DFT results

[ωB97X-D3(BJ)] gaseous NiH(iPr-amd)⁻, doublet, anion of: (N,N'-diisopropylacetamidinato)hydridonickel: Ni Hirshfeld charge = -0.19 e, Hirshfeld charge of the lone H atom attached to the central Ni atom = -0.27 e, Hirshfeld charge of the N,N'-diisopropylacetamidinate ligand = -0.54 e, Hirshfeld spin population on the Ni atom = 0.96, Hirshfeld spin population on the terminal H atom bonded to the central Ni = 0.01, Hirshfeld spin population on the N,N'-diisopropylacetamidinato ligand = 0.04